Computed values

Si-site Zn (ZnSi) in 3C-SiC (No. 216) (spin-3/2 defect in the +1 charge state, nearly tetrahedral (T_d) symmetry, 3C host) was studied in PBEsol on HSE06 geometries, where its total spin population on the C atoms equals 2.56 electrons, its total spin population on the Si atoms equals 0.23 electrons and its total spin population on the Zn atoms equals 0.21 electrons.